Relaxed structures from a DFT study of a Si vacancy near the interface of HfSiO4 on Si(001)

They can include metastable forms and reference structures, such as a clean host or a free molecule. Learned potentials proposed many of the starting structures, and made any amorphous part.

A periodic cell (H4Hf19O88Si122), relaxed in r2SCAN:
233
Lattice="10.8885 0 0 0 10.8885 0 -1.2979 0.0441 32.6726" pbc="T T T"
O 1.22 3.934 0.1
O 3.618 6.82 0.099
O 9.27 1.427 0.166
Si 0.266 5.224 0.475
Si 4.845 5.768 0.452
Si 5.631 10.243 0.456
Si 8.123 2.499 0.645
Si 10.373 0.343 0.713
Si 2.563 7.927 0.734
Si 7.441 8.652 0.659
Si 2.296 2.882 0.782
Si 6.492 1.241 1.78
Si 9.339 4.183 1.756
Si 6.463 6.872 1.833
Si 3.86 4.154 1.934
Si 3.849 9.535 1.874
Si 9.203 9.575 1.914
Si 1.055 1.413 2.081
Si 1.116 6.734 2.077
Si 7.914 5.493 3.13
Si 5.21 2.688 3.18
Si 7.864 0.034 3.307
Si 10.59 2.852 3.323
Si 5.123 8.158 3.314
Si 10.575 8.177 3.255
Si 2.483 10.888 3.27
Si 2.515 5.439 3.412
Si 6.573 4.098 4.534
Si 3.829 1.387 4.617
Si 9.227 1.437 4.639
Si 9.229 6.817 4.618
Si 1.091 9.528 4.613
Si 1.095 4.112 4.721
Si 3.813 6.842 4.742
Si 6.514 9.533 4.652
Si 5.164 0.018 6.007
Si 10.617 0.038 5.952
Si 2.466 2.725 6.017
Si 7.888 2.791 5.999
Si 5.225 5.45 5.976
Si 10.625 5.502 6.039
Si 7.879 8.163 5.999
Si 2.41 8.202 6.061
Si 6.53 1.404 7.342
Si 3.834 4.125 7.341
Si 9.262 9.542 7.318
Si 1.086 1.367 7.356
Si 9.248 4.143 7.386
Si 6.54 6.808 7.393
Si 3.804 9.55 7.399
Si 1.079 6.845 7.467
Si 2.431 0.02 8.738
Si 7.905 0.016 8.662
Si -0.26 2.763 8.704
Si 5.175 2.773 8.693
Si 2.554 5.497 8.787
Si 7.884 5.474 8.791
Si 5.182 8.177 8.766
Si 10.532 8.2 8.789
Si 9.271 1.341 10.018
Si 3.792 1.454 10.026
Si 6.539 4.06 10.123
Si 1.093 4.159 10.055
Si 1.1 9.505 10.094
Si 6.535 9.596 10.083
Si 9.094 6.905 10.226
Si 3.993 6.783 10.27
Si 5.155 0.117 11.358
Si 7.895 2.633 11.397
Si 2.481 2.819 11.401
Si -0.3 5.521 11.399
Si -0.276 10.895 11.394
Si 2.479 8.154 11.467
Si 7.659 8.287 11.688
Si 5.474 5.404 11.755
Si 1.101 1.414 12.647
Si 9.201 4.106 12.641
Si 3.854 9.619 12.697
Si 3.848 4.11 12.846
Si 1.061 6.824 12.824
Si 9.226 9.612 12.814
Si 6.487 1.365 12.853
Si 7.505 5.347 13.718
Si 5.444 8.374 13.883
Si 2.413 0.032 14.031
Si -0.223 2.821 13.958
Si -0.38 8.163 14.144
Si 7.882 0.038 14.231
Si 2.501 5.523 14.175
Si 5.105 2.707 14.255
Si 8.846 6.765 15.15
Si 9.345 1.494 15.307
Si 4.029 6.981 15.285
Si 1.06 4.127 15.434
Si 1.11 9.542 15.406
Si 3.621 1.382 15.518
Si 6.556 4.074 15.512
Si 6.552 9.539 15.663
Si -0.642 5.371 16.436
Si -0.125 0.216 16.621
Si 5.585 5.895 16.625
Si 2.807 8.524 16.72
Si 8.338 2.999 16.765
Si 7.291 7.535 16.825
Si 4.896 10.816 16.799
Si 1.994 2.493 16.892
O 9.316 4.257 17.205
O 0.895 1.307 17.391
O 0.039 6.423 17.473
O 3.857 9.653 17.503
H 9.964 10.368 17.628
H 5.072 5.576 17.982
O 5.37 0.831 18.089
O 8.169 2.096 18.085
O 2.181 8.057 18.157
O 2.382 3.017 18.371
O 7.669 7.495 18.426
Hf 0.567 7.199 19.173
O 3.152 0.646 19.583
Si 4.781 1.003 19.581
O 9.906 8.558 19.728
O -0.336 0.46 19.805
Hf 3.231 9.399 19.817
Hf 8.821 1.735 19.931
Hf 1.51 2.084 19.952
O 9.835 5.881 19.954
O -0.122 3.251 20.11
O 4.153 7.709 20.066
O 1.274 9.236 20.137
O 5.087 2.443 20.219
O 4.306 5.033 20.223
O 1.908 6.239 20.203
O 7.493 0.391 20.271
Hf 8.249 7.268 20.312
O 8.328 3.649 20.44
Si -0.223 9.842 20.44
O 5.192 10.521 20.429
Si 9.728 4.395 20.686
Si 3.463 6.352 20.677
Si 4.223 3.612 20.988
O 2.687 3.152 21.082
O 7.586 8.97 21.221
Si 6.613 10.345 21.402
O 7.053 6.203 21.611
O 1.382 0.936 21.853
O 3.139 9.734 21.986
O -0.559 9.861 22.016
O 9.329 1.623 22.076
O 9.978 4.737 22.26
O 3.529 6.564 22.262
O 9.282 7.354 22.308
O 4.889 3.873 22.479
O 6.911 0.533 22.629
O 5.717 9.221 22.562
Si 2.662 0.27 22.67
O 3.837 1.319 22.893
Si 8.017 1.634 23.095
Hf 7.326 7.981 23.145
Si 9.659 6.034 23.188
Hf -0.18 0.358 23.28
O 7.339 3.081 23.329
Hf 6.559 5.01 23.287
Hf 4.104 8.162 23.278
O 5.708 6.928 23.83
O 8.243 5.885 24.015
O 2.068 7.979 24.002
O 1.851 10.869 24.061
Hf 4.563 2.663 24.171
O 0.028 6.184 24.168
O 8.903 0.959 24.324
O 7.844 9.102 24.623
Si 1.335 6.803 24.866
O -0.234 9.993 24.927
O 5.684 1.305 24.992
O 5.633 4.359 25.143
O 3.974 9.17 25.141
O 2.432 5.645 25.194
O 3.012 3.098 25.313
Hf 1.749 9.414 25.704
Hf 8.86 10.283 25.77
Si 2.53 4.374 26.195
O 0.968 7.663 26.189
Si 5.915 1.08 26.555
Si 4.528 9.245 26.669
O 7.446 0.645 26.894
O -1.056 1.152 26.935
O 1.075 4.261 26.928
O 5.051 10.717 27.043
O 5.657 8.148 27.055
Hf 5.716 4.402 27.188
O 1.209 10.621 27.188
O 5.642 2.473 27.295
O 3.598 4.592 27.429
O 8.988 9.143 27.387
O 3.164 9.084 27.512
O 7.63 4.703 27.724
Si 0.211 0.758 27.805
O 1.134 1.996 28.39
O 5.193 6.122 28.639
Si 5.806 7.63 28.612
Hf 8.409 1.076 28.656
Hf 0.607 4.08 28.775
O 9.576 3.193 28.868
Si 8.483 8.868 28.89
Si 8.653 4.584 28.974
O 7.391 7.657 28.985
O 3.538 0.821 29.061
O -0.916 5.596 29.057
O -0.585 0.28 29.172
O 7.846 10.246 29.445
Si 2.311 1.677 29.574
O 5.257 3.784 29.555
O 1.628 5.702 29.642
O 4.915 8.547 29.582
Hf 3.694 5.025 29.706
Hf 3.358 9.756 29.667
O 7.188 2.054 29.779
O -1.082 8.491 29.819
O 2.415 3.291 29.885
O 1.619 8.767 29.922
O 7.733 4.534 30.319
Si 6.563 3.378 30.429
Hf 0.184 7.001 30.399
O 1.573 0.665 30.614
Hf 0.196 10.091 30.743
O 3.981 5.377 31.6
O 3.854 10.24 31.573
O -0.931 6.083 31.733
O 6.141 3.176 31.968
H 6.572 8.281 31.966
O 0.422 8.413 32.06
O -1.024 10.782 32.068
H 1.702 2.22 32.363

A periodic cell (H4Hf19O88Si122), relaxed in r2SCAN:
233
Lattice="10.8885 0 0 0 10.8885 0 -1.2979 0.0441 32.6726" pbc="T T T"
O 9.249 1.437 0.146
O 1.211 3.942 0.072
O 3.595 6.821 0.072
Si 4.828 5.778 0.439
Si 0.256 5.228 0.463
Si 5.629 10.25 0.455
Si 8.107 2.508 0.636
Si 7.437 8.657 0.63
Si 10.353 0.354 0.694
Si 2.553 7.93 0.729
Si 2.286 2.889 0.755
Si 9.332 4.187 1.74
Si 6.485 1.246 1.772
Si 6.456 6.877 1.798
Si 3.85 4.157 1.91
Si 3.847 9.53 1.865
Si 9.194 9.576 1.889
Si 1.047 1.417 2.051
Si 1.108 6.732 2.067
Si 7.893 5.495 3.097
Si 5.196 2.692 3.16
Si 10.564 8.18 3.23
Si 2.472 10.89 3.24
Si 7.861 0.032 3.288
Si 10.585 2.849 3.299
Si 5.133 8.15 3.293
Si 2.51 5.434 3.393
Si 6.567 4.093 4.509
Si 3.812 1.391 4.587
Si 9.23 1.429 4.615
Si 9.197 6.824 4.575
Si 1.085 9.53 4.581
Si 6.508 9.538 4.632
Si 1.086 4.105 4.697
Si 3.83 6.825 4.712
Si 10.619 0.036 5.934
Si 5.152 0.031 5.972
Si 2.45 2.713 5.998
Si 7.881 2.777 5.966
Si 5.221 5.423 5.966
Si 10.583 5.497 5.972
Si 2.433 8.203 5.996
Si 7.872 8.174 5.979
Si 6.522 1.401 7.316
Si 3.83 4.079 7.333
Si 9.241 4.125 7.345
Si 1.069 6.839 7.33
Si 9.261 9.554 7.302
Si 1.082 1.359 7.356
Si 6.532 6.808 7.359
Si 3.794 9.569 7.356
Si 2.441 0.022 8.745
Si 7.886 0.025 8.652
Si 5.174 2.722 8.717
Si -0.28 2.752 8.693
Si 2.453 5.468 8.658
Si 7.889 5.467 8.733
Si -0.267 8.207 8.684
Si 5.153 8.186 8.704
Si 9.221 1.382 10.03
Si 1.11 4.117 10.035
Si 9.27 6.855 10.047
Si 6.537 9.564 10.045
Si 3.826 1.37 10.108
Si 6.504 4.105 10.085
Si 3.78 6.823 10.062
Si 1.09 9.523 10.091
Si -0.298 0.025 11.378
Si 7.847 2.707 11.422
Si 2.509 2.817 11.423
Si -0.246 5.496 11.382
Si 5.138 5.484 11.443
Si 7.913 8.221 11.398
Si 2.425 8.138 11.482
Si 5.174 10.855 11.482
Si 1.123 1.385 12.642
Si 9.272 4.098 12.659
Si 6.556 6.851 12.735
Si 9.23 9.603 12.788
Si 6.468 1.392 12.854
Si 3.769 4.221 12.895
Si 1.094 6.755 12.867
Si 3.86 9.413 12.869
Si 2.481 0.044 14.016
Si -0.204 2.772 13.956
Si 7.89 5.415 14.013
Si -0.337 8.176 14.119
Si 7.869 0.05 14.199
Si 5.125 2.814 14.228
Si 5.314 8.099 14.34
Si 2.528 5.631 14.383
Si 9.265 1.549 15.301
Si 1.055 9.642 15.324
Si 1.068 4.094 15.402
Si 9.089 6.861 15.415
Si 3.664 1.432 15.507
Si 6.484 4.255 15.544
Si 6.616 9.595 15.689
Si 5.464 6.412 16.098
Si -0.183 0.269 16.625
Si -0.505 5.333 16.569
Si 8.266 3.094 16.828
Si 2.635 8.63 16.798
Si 4.914 10.817 16.768
Si 1.991 2.494 16.879
Si 7.353 7.636 16.866
H 4.439 6.399 17.185
O 9.322 4.278 17.265
O 0.88 1.309 17.386
O 3.85 9.63 17.398
H 9.956 10.377 17.637
O 0.305 6.21 17.672
O 5.347 0.792 18.102
O 8.13 2.136 18.113
O 2.073 8.228 18.261
O 2.369 3.001 18.373
O 7.596 7.468 18.485
Hf 0.56 7.174 19.31
O 3.132 0.631 19.591
Si 4.765 0.996 19.587
O -0.355 0.463 19.828
O 9.877 8.571 19.754
Hf 8.802 1.745 19.95
Hf 1.499 2.106 19.959
O 9.806 5.894 20.016
Hf 3.182 9.428 19.956
O -0.138 3.264 20.139
O 4.155 7.746 20.063
O 5.071 2.442 20.211
O 4.332 5.048 20.215
O 7.48 0.398 20.292
O 1.949 6.273 20.299
O 1.236 9.227 20.317
Hf 8.214 7.281 20.351
O 8.305 3.658 20.471
Si -0.269 9.852 20.492
O 5.172 10.54 20.477
Si 9.705 4.396 20.727
Si 3.524 6.376 20.703
Si 4.229 3.625 20.984
O 2.689 3.171 21.076
O 7.572 8.986 21.257
Si 6.601 10.363 21.434
O 7.022 6.228 21.656
O 1.369 0.949 21.878
O 9.308 1.661 22.097
O 3.14 9.76 22.059
O -0.651 9.905 22.058
O 9.961 4.736 22.301
O 3.628 6.58 22.286
O 9.275 7.362 22.344
O 4.889 3.884 22.48
O 5.713 9.238 22.603
Si 2.644 0.306 22.718
O 6.897 0.56 22.652
O 3.824 1.35 22.912
Si 8 1.663 23.12
Si 9.648 6.04 23.222
Hf 7.332 8.003 23.189
Hf -0.203 0.391 23.308
Hf 6.538 5.036 23.322
Hf 4.126 8.176 23.34
O 7.312 3.103 23.367
O 5.725 6.962 23.91
O 8.235 5.896 24.049
O 2.074 7.988 24.017
O 1.833 10.908 24.103
Hf 4.567 2.684 24.187
O 0.026 6.195 24.189
O 8.89 0.992 24.347
O 7.83 9.139 24.655
Si 1.334 6.818 24.883
O -0.248 10.015 24.946
O 5.667 1.309 25.012
O 5.61 4.384 25.16
O 2.432 5.661 25.205
O 3.961 9.211 25.171
O 3.005 3.113 25.319
Hf 1.738 9.433 25.727
Hf 8.853 10.315 25.797
Si 2.522 4.386 26.203
O 0.962 7.679 26.204
Si 5.903 1.1 26.576
Si 4.519 9.273 26.698
O 7.437 0.674 26.915
O -1.064 1.174 26.948
O 1.063 4.274 26.93
O 5.649 8.172 27.069
O 5.046 10.739 27.08
Hf 5.706 4.425 27.21
O 1.195 10.632 27.21
O 5.625 2.497 27.302
O 3.584 4.607 27.44
O 8.977 9.164 27.402
O 3.151 9.102 27.531
O 7.623 4.72 27.732
Si 0.201 0.778 27.819
O 1.127 2.015 28.396
O 5.181 6.145 28.641
Si 5.796 7.651 28.625
Hf 8.4 1.096 28.676
Hf 0.597 4.097 28.779
O 9.565 3.208 28.88
Si 8.472 8.886 28.904
Si 8.644 4.602 28.983
O 7.381 7.675 28.998
O 3.534 0.844 29.066
O -0.924 5.612 29.058
O -0.595 0.301 29.183
O 5.25 3.809 29.546
O 7.836 10.264 29.461
Si 2.306 1.696 29.579
O 1.618 5.718 29.639
O 4.905 8.567 29.593
Hf 3.678 5.045 29.703
Hf 3.347 9.779 29.679
O 7.17 2.075 29.785
O -1.088 8.507 29.823
O 2.405 3.31 29.891
O 1.613 8.776 29.931
O 7.722 4.553 30.326
Si 6.548 3.402 30.432
Hf 0.178 7.018 30.404
O 1.571 0.672 30.61
Hf 0.19 10.102 30.745
O 3.975 5.389 31.59
O 3.846 10.263 31.575
O -0.945 6.098 31.726
H 6.563 8.299 31.933
O 6.117 3.196 31.967
O -1.046 10.796 32.048
O 0.403 8.429 32.065
H 1.694 2.23 32.337

A periodic cell (H4Hf19O88Si122, charge +1, net moment 1 μB), relaxed in r2SCAN:
233
Lattice="10.8885 0 0 0 10.8885 0 -1.2979 0.0441 32.6726" pbc="T T T"
O 1.218 3.956 0.1
O 3.611 6.838 0.094
O 9.263 1.45 0.165
Si 4.839 5.787 0.445
Si 0.26 5.243 0.473
Si 5.627 10.259 0.458
Si 8.113 2.518 0.639
Si 7.444 8.673 0.648
Si 10.366 0.364 0.703
Si 2.557 7.944 0.729
Si 2.297 2.902 0.772
Si 9.334 4.201 1.749
Si 6.489 1.262 1.779
Si 6.462 6.893 1.815
Si 3.86 4.175 1.927
Si 3.845 9.546 1.876
Si 9.201 9.597 1.906
Si 1.054 1.432 2.067
Si 1.114 6.753 2.075
Si 7.903 5.513 3.115
Si 5.21 2.714 3.175
Si 10.575 8.203 3.245
Si 2.48 0.023 3.26
Si 7.867 0.058 3.299
Si 10.591 2.87 3.312
Si 5.134 8.172 3.307
Si 2.519 5.46 3.403
Si 6.578 4.114 4.535
Si 3.823 1.418 4.603
Si 9.235 1.455 4.633
Si 9.208 6.848 4.589
Si 1.091 9.555 4.605
Si 6.509 9.57 4.64
Si 1.095 4.135 4.704
Si 3.834 6.847 4.734
Si 5.166 0.068 5.996
Si 10.62 0.063 5.959
Si 2.463 2.75 6.009
Si 7.894 2.799 5.999
Si 5.229 5.448 5.992
Si 10.601 5.528 5.988
Si 2.445 8.234 6.023
Si 7.872 8.204 5.98
Si 9.243 9.582 7.316
Si 1.095 1.4 7.361
Si 6.533 1.428 7.362
Si 3.846 4.097 7.367
Si 9.259 4.162 7.361
Si 1.081 6.872 7.359
Si 6.537 6.852 7.373
Si 3.813 9.604 7.378
Si 7.874 0.029 8.709
Si 2.464 0.076 8.749
Si -0.262 2.788 8.709
Si 2.489 5.512 8.687
Si 7.9 5.515 8.735
Si -0.283 8.244 8.692
Si 5.177 8.235 8.744
Si 5.193 2.755 8.78
Si 9.222 1.419 10.03
Si 1.148 4.151 10.043
Si 1.072 9.598 10.049
Si 6.525 4.191 10.117
Si 3.81 6.877 10.102
Si 9.249 6.905 10.067
Si 3.86 1.36 10.166
Si 6.53 9.581 10.158
Si -0.282 0.089 11.375
Si 7.848 2.747 11.414
Si 2.556 2.851 11.437
Si -0.259 5.521 11.355
Si 2.401 8.235 11.425
Si 5.203 5.592 11.524
Si 7.926 8.229 11.509
Si 5.147 10.836 11.645
Si 1.171 1.423 12.629
Si 9.348 4.064 12.63
Si 1.062 6.851 12.757
Si 9.274 9.658 12.795
Si 6.467 1.493 12.899
Si 3.881 4.224 12.884
Si 6.673 6.823 12.953
Si 3.698 9.383 13.018
Si -0.077 2.853 13.938
Si 2.406 0.117 14.084
Si 8.008 5.29 14.079
Si -0.247 8.291 14.142
Si 7.944 0.178 14.153
Si 2.56 5.707 14.17
Si 5.2 2.932 14.389
Si 3.8 7.675 14.911
Si 6.118 7.652 15.153
Si 9.377 1.632 15.263
Si 9.266 6.806 15.27
Si 1.163 4.218 15.393
Si 3.652 1.512 15.514
Si 1.054 9.732 15.499
Si 6.644 9.865 15.66
Si 6.702 4.261 15.802
Si -0.46 5.38 16.638
Si -0.219 0.364 16.654
Si 8.427 3.039 16.836
Si 2.731 8.727 16.783
Si 4.905 0.054 16.852
Si 2.002 2.563 16.943
Si 6.308 6.27 17.158
O 9.481 4.234 17.302
O 0.858 1.418 17.403
O 3.881 9.766 17.515
H 9.836 10.536 17.639
O 0.436 6.225 17.657
H 4.905 6.291 17.654
O 5.351 0.953 18.138
O 8.264 2.049 18.082
O 2.178 8.192 18.227
O 2.416 3.041 18.418
O 7.283 6.7 18.418
Hf 0.595 7.195 19.317
O 3.127 0.65 19.624
Si 4.753 1.025 19.635
O 9.823 8.517 19.674
O -0.352 0.414 19.809
O 9.823 5.852 19.94
Hf 3.186 9.411 19.905
Hf 8.829 1.69 19.957
Hf 1.515 2.095 20.004
O -0.127 3.224 20.11
O 4.17 7.745 20.106
O 7.51 0.325 20.245
O 4.326 5.043 20.241
Hf 8.122 7.11 20.238
O 1.206 9.175 20.25
O 5.072 2.447 20.296
O 1.951 6.281 20.326
O 8.319 3.622 20.419
Si -0.316 9.789 20.442
O 5.175 10.523 20.431
Si 9.717 4.363 20.677
Si 3.526 6.374 20.734
Si 4.216 3.636 21.035
O 2.673 3.184 21.12
O 7.495 8.862 21.098
Si 6.61 10.294 21.37
O 7.021 6.135 21.61
O 1.361 0.923 21.868
O 3.136 9.741 22.024
O -0.674 9.848 22.015
O 9.316 1.621 22.084
O 9.985 4.701 22.245
O 9.256 7.298 22.228
O 3.62 6.557 22.315
O 4.868 3.89 22.527
O 6.92 0.493 22.594
O 5.732 9.208 22.559
Si 2.641 0.276 22.704
O 3.812 1.33 22.91
Si 7.997 1.606 23.097
Si 9.665 6.015 23.15
Hf 7.35 7.953 23.105
Hf -0.213 0.324 23.286
O 7.309 3.047 23.343
Hf 4.144 8.167 23.329
Hf 6.552 4.985 23.351
O 5.753 6.935 23.869
O 8.262 5.867 23.996
O 2.095 7.978 24.007
O 0.042 6.206 24.109
O 1.825 10.866 24.083
Hf 4.547 2.654 24.203
O 8.884 0.93 24.322
O 7.88 9.076 24.574
Si 1.341 6.798 24.847
O -0.248 9.971 24.933
O 5.662 1.273 25
O 5.626 4.351 25.168
O 2.423 5.628 25.182
O 3.979 9.184 25.166
O 2.999 3.085 25.341
Hf 1.74 9.402 25.721
Hf 8.844 10.253 25.773
Si 2.516 4.374 26.205
O 0.958 7.646 26.175
Si 5.905 1.066 26.565
Si 4.52 9.247 26.699
O 7.436 0.625 26.889
O -1.07 1.14 26.925
O 1.058 4.271 26.931
O 5.652 8.151 27.077
O 5.038 10.716 27.082
Hf 5.704 4.397 27.224
O 1.194 10.611 27.197
O 5.644 2.466 27.295
O 3.582 4.6 27.438
O 8.963 9.113 27.385
O 3.149 9.074 27.526
O 7.618 4.712 27.735
Si 0.198 0.759 27.799
O 1.123 1.998 28.383
Si 5.793 7.632 28.635
Hf 8.396 1.077 28.65
O 5.175 6.127 28.656
Hf 0.594 4.083 28.777
O 9.565 3.197 28.865
Si 8.467 8.862 28.895
Si 8.644 4.59 28.981
O 7.377 7.653 29.013
O 3.524 0.823 29.064
O -0.924 5.601 29.067
O -0.6 0.287 29.168
O 7.836 10.247 29.439
O 5.25 3.788 29.543
Si 2.296 1.68 29.571
O 1.619 5.706 29.646
O 4.901 8.553 29.599
Hf 3.675 5.03 29.709
Hf 3.344 9.762 29.676
O 7.177 2.055 29.78
O -1.091 8.497 29.819
O 2.401 3.294 29.885
O 1.606 8.77 29.929
O 7.725 4.534 30.327
Si 6.553 3.381 30.425
Hf 0.177 7.01 30.398
O 1.557 0.67 30.613
Hf 0.18 10.099 30.737
O 3.975 5.384 31.601
O 3.84 10.256 31.583
O -0.945 6.105 31.737
O 6.122 3.186 31.965
H 6.577 8.311 31.954
O 0.408 8.43 32.065
O -1.039 10.797 32.06
H 1.703 2.241 32.354

A periodic cell (H4Hf19O88Si122, charge +1, net moment 1 μB), relaxed in r2SCAN:
233
Lattice="10.8885 0 0 0 10.8885 0 -1.2979 0.0441 32.6726" pbc="T T T"
O 1.253 3.938 0.075
O 3.65 6.83 0.097
O 9.289 1.436 0.154
Si 4.873 5.773 0.439
Si 5.66 10.246 0.436
Si 0.293 5.222 0.457
Si 8.143 2.506 0.634
Si 7.475 8.657 0.621
Si 10.392 0.352 0.701
Si 2.587 7.931 0.72
Si 2.328 2.884 0.752
Si 9.373 4.184 1.737
Si 6.52 1.239 1.764
Si 6.506 6.879 1.801
Si 3.891 4.152 1.911
Si 3.881 9.536 1.856
Si 9.229 9.573 1.89
Si 1.088 1.418 2.056
Si 1.147 6.728 2.06
Si 7.95 5.498 3.102
Si 2.517 0.005 3.243
Si 5.241 2.688 3.157
Si 10.607 8.177 3.226
Si 7.895 0.031 3.283
Si 10.627 2.854 3.298
Si 5.17 8.16 3.282
Si 2.551 5.435 3.388
Si 6.613 4.095 4.499
Si 3.861 1.39 4.595
Si 9.268 1.429 4.603
Si 9.264 6.818 4.589
Si 1.13 9.526 4.576
Si 6.547 9.539 4.631
Si 1.134 4.106 4.697
Si 3.871 6.834 4.699
Si -0.23 0.036 5.917
Si 5.266 5.435 5.945
Si 5.201 0.031 5.988
Si 2.499 2.721 5.999
Si 7.929 2.783 5.957
Si -0.225 5.499 6.003
Si 2.477 8.202 5.998
Si 7.913 8.165 5.967
Si 1.124 1.357 7.334
Si 6.573 1.42 7.319
Si 3.88 4.11 7.321
Si 9.293 4.122 7.339
Si 9.301 9.546 7.274
Si 1.164 6.838 7.385
Si 6.58 6.798 7.352
Si 3.84 9.552 7.363
Si 7.943 0.021 8.629
Si 2.476 0.019 8.72
Si -0.227 2.748 8.682
Si 5.221 2.779 8.699
Si 2.589 5.484 8.746
Si 7.933 5.455 8.731
Si -0.243 8.207 8.672
Si 5.21 8.165 8.717
Si 3.853 1.422 10.027
Si 9.287 1.351 10.005
Si 1.153 4.126 10.024
Si 9.281 6.858 10.045
Si 6.577 9.566 10.018
Si 6.581 4.102 10.12
Si 1.121 9.514 10.058
Si 3.998 6.797 10.223
Si 5.213 0.057 11.361
Si 7.903 2.643 11.395
Si 2.541 2.812 11.392
Si -0.239 5.48 11.361
Si 2.461 8.133 11.434
Si 7.947 8.252 11.382
Si -0.255 10.897 11.38
Si 5.474 5.48 11.734
Si 1.123 1.422 12.624
Si 9.22 4.119 12.621
Si 3.828 9.587 12.662
Si 6.495 1.354 12.84
Si 3.885 4.135 12.848
Si 1.07 6.798 12.81
Si 9.252 9.577 12.782
Si 7.554 5.391 13.748
Si 2.419 0.03 14.043
Si -0.25 2.783 13.96
Si -0.367 8.14 14.127
Si 5.12 2.704 14.244
Si 2.455 5.466 14.186
Si 5.044 8.39 14.225
Si 7.848 10.862 14.19
Si 8.875 6.779 15.194
Si 9.292 1.447 15.286
Si 1.024 4.08 15.438
Si 1.085 9.54 15.381
Si 3.625 1.396 15.517
Si 6.56 4.086 15.494
Si 3.832 6.874 15.502
Si 6.515 9.514 15.68
Si -0.632 5.356 16.47
Si -0.166 0.19 16.601
Si 5.576 5.86 16.678
Si 8.326 2.979 16.768
Si 7.278 7.52 16.844
Si 2.7 8.551 16.802
Si 4.853 10.812 16.826
Si 1.965 2.463 16.904
O 9.314 4.228 17.2
O 0.87 1.267 17.342
O 0.063 6.387 17.512
O 3.806 9.656 17.487
H 9.948 10.331 17.62
O 5.33 0.812 18.116
O 8.155 2.075 18.081
H 5.177 5.488 18.057
O 2.04 8.192 18.242
O 2.33 2.981 18.384
O 7.64 7.494 18.438
Hf 0.507 7.187 19.238
O 3.111 0.64 19.608
Si 4.743 0.997 19.612
O -0.359 0.449 19.827
O 9.859 8.569 19.753
Hf 3.157 9.416 19.925
Hf 8.792 1.722 19.951
Hf 1.481 2.096 20.014
O 9.786 5.877 19.972
O 4.109 7.722 20.024
O -0.153 3.255 20.133
O 5.047 2.446 20.229
O 4.29 5.039 20.227
O 1.892 6.232 20.202
O 7.457 0.388 20.286
Hf 8.201 7.272 20.345
O 1.218 9.2 20.302
O 8.288 3.639 20.435
Si -0.277 9.839 20.498
O 5.154 10.529 20.47
Si 9.681 4.388 20.705
Si 3.45 6.365 20.671
Si 4.206 3.625 21.008
O 2.664 3.176 21.108
O 7.549 8.973 21.242
Si 6.58 10.349 21.433
O 7.018 6.207 21.627
O 1.359 0.938 21.885
O 3.123 9.75 22.043
O 9.296 1.642 22.087
O -0.655 9.892 22.062
O 3.524 6.596 22.25
O 9.929 4.733 22.276
O 9.257 7.355 22.313
O 4.871 3.886 22.494
O 6.886 0.544 22.648
O 5.693 9.226 22.593
Si 2.639 0.289 22.721
O 3.815 1.34 22.91
Si 7.992 1.646 23.113
Si 9.634 6.039 23.202
Hf 7.308 7.99 23.178
Hf -0.211 0.375 23.321
O 7.311 3.091 23.35
Hf 6.535 5.016 23.318
Hf 4.092 8.161 23.32
O 5.69 6.935 23.863
O 8.22 5.908 24.033
O 2.053 7.985 24.02
O 1.826 10.892 24.105
Hf 4.554 2.672 24.196
O 0.014 6.189 24.165
O 8.881 0.977 24.341
O 7.818 9.121 24.643
Si 1.317 6.806 24.877
O 5.667 1.302 25.008
O -0.258 10.002 24.95
O 5.615 4.369 25.155
O 2.418 5.65 25.195
O 3.956 9.188 25.159
O 2.999 3.103 25.327
Hf 1.733 9.413 25.733
Hf 8.838 10.296 25.796
Si 2.518 4.383 26.203
O 0.946 7.66 26.203
Si 5.899 1.086 26.572
Si 4.52 9.252 26.683
O 7.433 0.662 26.912
O -1.067 1.157 26.942
O 1.061 4.272 26.932
O 5.65 8.153 27.059
O 5.045 10.719 27.064
Hf 5.708 4.412 27.207
O 1.19 10.612 27.218
O 5.621 2.483 27.301
O 3.585 4.606 27.436
O 8.972 9.152 27.401
O 3.152 9.085 27.52
O 7.625 4.709 27.727
Si 0.199 0.767 27.816
O 1.131 2.005 28.386
O 5.188 6.131 28.641
Si 5.799 7.638 28.618
Hf 8.399 1.088 28.672
Hf 0.6 4.085 28.779
O 9.569 3.202 28.875
Si 8.47 8.879 28.905
O 3.543 0.834 29.048
Si 8.649 4.596 28.976
O 7.382 7.665 28.998
O -0.919 5.607 29.054
O -0.596 0.301 29.186
O 7.837 10.257 29.461
Si 2.315 1.685 29.563
O 5.255 3.796 29.551
O 1.626 5.707 29.642
O 4.906 8.556 29.583
Hf 3.686 5.035 29.701
Hf 3.352 9.771 29.661
O 7.179 2.067 29.79
O -1.086 8.503 29.822
O 2.413 3.297 29.883
O 1.618 8.765 29.916
O 7.729 4.551 30.321
Si 6.559 3.397 30.431
Hf 0.184 7.01 30.385
O 1.587 0.657 30.597
Hf 0.202 10.092 30.732
O 4 5.381 31.591
O 3.867 10.258 31.564
O -0.925 6.09 31.725
H 6.611 8.292 31.93
O 6.143 3.194 31.974
O 0.435 8.414 32.057
O -1.007 10.783 32.064
H 1.735 2.218 32.338
